First-principles data

crystal & space group & theory & energy of mixing from ZrCoBi and ZrCoSb in the F-43m structure [meV/atom] \\
\hline
Bi1 Co2 Sb1 Zr2 & P$\bar{4}$m2 & PET-OMat-S (machine-learned potential) & 5.051 \\